First-principles data

When W3Ge2 (I4/mmm) is calculated with DFT-r2SCAN, the volume is 15 Å³ per atom. We ran DFT-r2SCAN on Mg9Nb7O24 (R3, rhombohedral) and found that its net moment is 0.1 μB per atom. When MgTa (P4/nmm) is calculated with DFT-r2SCAN, the volume is 20 Å³ per atom. We ran r²SCAN+rVV10 on Ti2Ni3As4 (P3m1, trigonal) and found that its volume is 15 Å³ per atom. When LiNbMnAl (F-43m, cubic) is calculated with DFT-r2SCAN, the volume is 15 Å³ per atom. We ran DFT-r2SCAN on Hg6TiV2S6 (R-3, rhombohedral) (remark: the magnetic order is undecided) and found that its largest atomic moment is 1.18 μB, its magnetisation is 0.08 T, its size of the spin polarisation at Fermi level is 44 % and its lead of parallel spins over the best other order is 1 meV per magnetic atom. We ran DFT-r2SCAN on InGaSnO5 (P2/m) and found that its net moment is 0.0 μB per atom. We ran DFT-r2SCAN on LaAg2InO4 (P-3) (no spin) and found that its volume is 16 Å³ per atom.